Calculated properties

When the reaction Ru(cymene)(tmm)* + O* → Ru(CH2C(CH)CH2)(cymene)* + OH* on Ru(0001) (cymene: p-cymene, tmm: trimethylenemethane) is calculated with harmonic transition-state theory on RPBE//rev-vdW-DF2, the log10 of the forward rate constant in s⁻¹ (200 °C, per site at unit coverages) is 8.8, the log10 of the forward rate constant in s⁻¹ (300 °C, per site at unit coverages) is 9.6, the log10 of the forward rate constant in s⁻¹ (400 °C, per site at unit coverages) is 10.1 and the log10 of the backward rate constant in s⁻¹ (300 °C, per site at unit coverages) is -10.0.